Within r²SCAN, an O atom (bonded to 1 In and 2 Ga; 3.24 Å from the defect) at an O vacancy (charge 0; the missing O was bonded to 1 In and 2 Ga; nearest metals Ga at 1.3 Å, Ga at 1.7 Å, In at 2.5 Å, Ga at 3.1 Å and Ga at 3.4 Å) in a-InGaZnO (In:Ga:Zn = 1:4:1) (remark: such values missed their lab check; a learned potential made the glass) is found to have a ¹⁷O C_Q of 4.78 MHz and a η (EFG) of 0.56.